According to HISS+SOC, orthorhombic Na2UO4 (100) (space group #55) (t_film = 8.5 Å) has an electron affinity χ of 3.09 eV.
At the rev-vdW-DF2 level, trigonal Sc7Hf2 (space group #162) shows a density of states within about 0.4 eV of the Fermi energy of 1.608 states/eV per atom.